transition-state theory on HSE06-D3(BJ)//r2SCAN+rVV10 gives bis(ethylcyclopentadienyl)ruthenium adsorbed on a full inhibitor layer of aniline (bound by aniline → aniline*; 3.3 per nm²), less one molecule per cell, on amorphous HfO2 with a surface F density of 6.7 nm⁻² (cell footprint 1.19 nm², gas pressure set to 10 Pa) (remark: not checked against measurements; one patch of a glass that a learned potential made; the slab has a lower form; with estimated vibrations) a log10 of the equilibrium site occupancy (fraction of sites) by the intact molecule at 250 °C, neglecting reactions of -3.4.